Calculated properties

Mn₂AlB₂ MAB phase (Cmmm), under uniaxial strain of -1% in the [001] direction
functional: PBEsol+DMFT
largest paramagnetic-state d-shell local moment at long times: 0.398 μ_B
largest instantaneous d-shell magnetic moment: 1.843 μ_B
quasi-particle mass in units of the bare band mass: 1.547

W₆Ru₇ (R3̄m)
functional: PBEsol+DMFT
largest paramagnetic-state d-shell local moment at long times: 0.129 μ_B
largest instantaneous d-shell magnetic moment: 1.570 μ_B
quasi-particle mass in units of the bare band mass: 1.105

CoNi3Cu2 (P3m1)
functional: PBEsol+DMFT
largest paramagnetic-state d-shell local moment at long times: 0.982 μ_B
largest instantaneous d-shell magnetic moment: 1.666 μ_B
quasi-particle mass in units of the bare band mass: 2.237

MoSn3Se8 (P3m1)
functional: PBEsol+DMFT
largest paramagnetic-state d-shell local moment at long times: 1.010 μ_B
largest instantaneous d-shell magnetic moment: 2.123 μ_B
quasi-particle mass in units of the bare band mass: 1.909

La₃Pd₂ (I4/mmm)
functional: PBEsol+DMFT
largest paramagnetic-state d-shell local moment at long times: 0.000 μ_B
largest instantaneous d-shell magnetic moment: 0.752 μ_B
quasi-particle mass in units of the bare band mass: 1.005

Zr₂Ti₂Fe₂As₃ (Ima2)
functional: PBEsol+DMFT
largest paramagnetic-state d-shell local moment at long times: 0.478 μ_B
largest instantaneous d-shell magnetic moment: 1.865 μ_B
quasi-particle mass in units of the bare band mass: 1.383

TaNbMn₂Ni₄ (P4/mmm), under uniaxial strain of +1% in the [001] direction
functional: PBEsol+DMFT
largest paramagnetic-state d-shell local moment at long times: 2.130 μ_B
largest instantaneous d-shell magnetic moment: 2.751 μ_B

Cr₂MoNb₂N₅ (P1)
functional: PBEsol+DMFT
largest paramagnetic-state d-shell local moment at long times: 2.395 μ_B
largest instantaneous d-shell magnetic moment: 2.735 μ_B

Co₄Ni₃Ga (I4/mmm), (001) in-plane biaxial strain of -1%
functional: PBEsol+DMFT
largest paramagnetic-state d-shell local moment at long times: 0.849 μ_B
largest instantaneous d-shell magnetic moment: 1.605 μ_B
quasi-particle mass in units of the bare band mass: 2.262

Y2Fe2CGe2 (C2/m)
functional: PBEsol+DMFT
largest paramagnetic-state d-shell local moment at long times: 0.178 μ_B
largest instantaneous d-shell magnetic moment: 1.743 μ_B
quasi-particle mass in units of the bare band mass: 1.231

GaVO4 (P2/c)
functional: PBEsol+DMFT
largest paramagnetic-state d-shell local moment at long times: 0.000 μ_B
largest instantaneous d-shell magnetic moment: 1.446 μ_B

ZnRhF₆ (P3̄)
functional: PBEsol+DMFT
largest paramagnetic-state d-shell local moment at long times: 0.042 μ_B
largest instantaneous d-shell magnetic moment: 0.941 μ_B
quasi-particle mass in units of the bare band mass: 1.002

VFe₂ (Fd3̄m)
functional: PBEsol+DMFT
largest paramagnetic-state d-shell local moment at long times: 0.530 μ_B
largest instantaneous d-shell magnetic moment: 1.944 μ_B
quasi-particle mass in units of the bare band mass: 1.656

Ti₂Cu₃ (P4/nmm), (001) in-plane biaxial strain of +1.2%
functional: PBEsol+DMFT
largest paramagnetic-state d-shell local moment at long times: 0.356 μ_B
largest instantaneous d-shell magnetic moment: 1.698 μ_B
quasi-particle mass in units of the bare band mass: 1.382

W₂Mo₂CrN₅ (P3m1), under uniaxial strain of -1.5% in the [0001] direction
functional: PBEsol+DMFT
largest paramagnetic-state d-shell local moment at long times: 1.672 μ_B
largest instantaneous d-shell magnetic moment: 2.522 μ_B
quasi-particle mass in units of the bare band mass: 1.979

SrCoCuZn (R3m)
functional: PBEsol+DMFT
largest paramagnetic-state d-shell local moment at long times: 0.594 μ_B
largest instantaneous d-shell magnetic moment: 1.415 μ_B
quasi-particle mass in units of the bare band mass: 1.770

Sr3CuMoO6 (C2/c)
functional: PBEsol+DMFT
largest paramagnetic-state d-shell local moment at long times: 0.843 μ_B
largest instantaneous d-shell magnetic moment: 1.653 μ_B

Mn2Fe3Co2Pt (C2/m), +2.4% uniaxial strain along [001]
functional: PBEsol+DMFT
largest paramagnetic-state d-shell local moment at long times: 3.382 μ_B
largest instantaneous d-shell magnetic moment: 3.580 μ_B

Fe₂Pd₅ (C2/c), under uniaxial strain of -2.4% in the [010] direction
functional: PBEsol+DMFT
largest paramagnetic-state d-shell local moment at long times: 2.934 μ_B
largest instantaneous d-shell magnetic moment: 3.050 μ_B

YCo2Ga2 (I4/mmm)
functional: PBEsol+DMFT
largest paramagnetic-state d-shell local moment at long times: 0.151 μ_B
largest instantaneous d-shell magnetic moment: 1.436 μ_B
quasi-particle mass in units of the bare band mass: 1.312

Sr₃Ni₂O₅ (Cmmm)
functional: PBEsol+DMFT
largest paramagnetic-state d-shell local moment at long times: 1.784 μ_B
largest instantaneous d-shell magnetic moment: 1.851 μ_B

WPtNi2Ge2 (P4mm)
functional: PBEsol+DMFT
largest paramagnetic-state d-shell local moment at long times: 0.071 μ_B
largest instantaneous d-shell magnetic moment: 0.981 μ_B
quasi-particle mass in units of the bare band mass: 1.140

NiGaSe₂ (Fdd2)
functional: PBEsol+DMFT
largest paramagnetic-state d-shell local moment at long times: 0.889 μ_B
largest instantaneous d-shell magnetic moment: 1.037 μ_B

HfTiSSe₂Te (Pm), +4.5% [001]/[010] shear strain
functional: PBEsol+DMFT
largest paramagnetic-state d-shell local moment at long times: 0.057 μ_B
largest instantaneous d-shell magnetic moment: 1.486 μ_B
quasi-particle mass in units of the bare band mass: 1.083

V₂TiReS₈ (Pmm2), ordered Pmm2 structure with 57% unlike-atom pairs
functional: PBEsol+DMFT
largest paramagnetic-state d-shell local moment at long times: 0.652 μ_B
largest instantaneous d-shell magnetic moment: 1.830 μ_B
quasi-particle mass in units of the bare band mass: 1.533

Ba₅Mn₅O₁₃ (P4/m), in the unit cell of Sr₅Mn₅O₁₃
functional: PBEsol+DMFT
largest paramagnetic-state d-shell local moment at long times: 3.791 μ_B
largest instantaneous d-shell magnetic moment: 3.898 μ_B

Ta₂VFe₃ (R3̄m), (0001) in-plane biaxial strain of +1.5%
functional: PBEsol+DMFT
largest paramagnetic-state d-shell local moment at long times: 0.393 μ_B
largest instantaneous d-shell magnetic moment: 1.818 μ_B
quasi-particle mass in units of the bare band mass: 1.352

TiTa₇ (P4/mmm), under uniaxial strain of -1% in the [001] direction
functional: PBEsol+DMFT
largest paramagnetic-state d-shell local moment at long times: 0.292 μ_B
largest instantaneous d-shell magnetic moment: 1.629 μ_B
quasi-particle mass in units of the bare band mass: 1.052

Mn2CuC (R-3m), on the lattice of Mn2ZnC
functional: PBEsol+DMFT
largest paramagnetic-state d-shell local moment at long times: 2.346 μ_B
largest instantaneous d-shell magnetic moment: 2.846 μ_B

VSiO₂ (R3̄m)
functional: PBEsol+DMFT
largest paramagnetic-state d-shell local moment at long times: 0.809 μ_B
largest instantaneous d-shell magnetic moment: 1.888 μ_B
quasi-particle mass in units of the bare band mass: 2.006

Sn₆PdSe₂ (P6̄2m)
functional: PBEsol+DMFT
largest paramagnetic-state d-shell local moment at long times: 0.000 μ_B
largest instantaneous d-shell magnetic moment: 0.729 μ_B
quasi-particle mass in units of the bare band mass: 1.002

Y₂Co₂CIn₂ (C2/m), at 10 gigapascals
functional: PBEsol+DMFT
largest paramagnetic-state d-shell local moment at long times: 0.120 μ_B
largest instantaneous d-shell magnetic moment: 1.441 μ_B
quasi-particle mass in units of the bare band mass: 1.196